Calculated properties

We ran DFT (PBE) on potassium beryllium phosphide (K4BeP2) in R-3m and found that its density is 1.65 g/cm³, its energy above competing phases is -73 meV/atom and its cohesive energy is 2.42 eV/atom. We ran DFT (r2SCAN) on RbTl4F5 in I4/m and found that its net magnetic moment is 0.0 μB/atom. We ran DFT (r2SCAN) on calcium manganese silicide (CaMnSi2) in Cmcm and found that its net magnetic moment is 0.0 μB/atom. When BaTi3Sb5 in P6/mmm (no spin) is calculated with DFT (r2SCAN), the density is 6.02 g/cm³, the cohesive energy is 3.84 eV/atom and the states at Fermi level is 0.44 per eV per atom.